With PBEsol, we obtain for a neutral N vacancy defect in NSSc₂ (space group No. 194) (32 atoms per supercell) a mean density of states in a window of roughly ±0.4 eV centred on E_F of 0.398 states/eV per atom.
Calculations on HfTiPd4Al2 (space group P-6m2) with PBEsol yield a mean density of states in a window of roughly ±0.4 eV centred on E_F of 0.605 states/eV per atom.